halite (NaCl): theory against experiment

Young's modulus. Calculations give 35.69 GPa with DFT-PBE, 43.6 GPa with r2SCAN+D4, 40.3 GPa with HSEsol, 38.33 GPa with DFT-PBEsol, 41.9 GPa with vdW-DF3-opt2, 38.3 GPa with PBE0, 45.3 GPa with DFT (LDA), 40.1 GPa with vdW-DF2, 41.7 GPa with rVV10, 42.6 GPa with DFT (r2SCAN), 47 GPa with SCAN, 33.94 GPa with TPSS, 45 GPa with r2SCAN+rVV10 and 37.6 GPa with revTPSS. Experiment gives 39.98 GPa (single crystal).